Simulation summary

DD-PBE0 on HSE06 geometries predicts that Se on As's site next to a vacancy of Ga in zinc-blende GaAs [F-43m] (charge 0, spin 1, about Cs symmetry, nucleus: As with 3 Ga at 2.44 to 2.47 Å, 3.63 Å from the atom with the most spin) (remark: the ground state is unsure; the isotropic part lacks core polarization) has an isotropic part of the ⁷⁵As hyperfine interaction of 186 MHz and a ⁷⁵As anisotropic hyperfine constant b (A∥ = a + 2b) of 29.9 MHz.